Simulation summary

When Cr on Nb's site in B-Nb2O5 (C2/c) is calculated with DD-RSH-CAM, the distance from the Cr atom to its nearest neighbour, O (charge +1) is 1.88 Å, the displacement of the Cr atom from the lattice site (charge +1) is 0.25 Å and the distance from the Cr atom to its nearest neighbour, O (charge 0) is 1.89 Å.
We ran DFT-r2SCAN on a Cr interstitial defect in ordered Hf0.5Zr0.5O2 (No. 2) (ordered alloy) and found that its distance from the Cr atom to its nearest neighbour, O (charge +5) is 1.74 Å, its distance from the Cr atom to its nearest neighbour, O (charge +4) is 1.81 Å, its distance from the Cr atom to its nearest neighbour, O (charge +3) is 1.91 Å, its distance from the Cr atom to its nearest neighbour, O (charge +2) is 1.93 Å, its distance from the Cr atom to its nearest neighbour, O (charge +1) is 1.96 Å and its distance from the Cr atom to its nearest neighbour, O (charge -3) is 1.97 Å.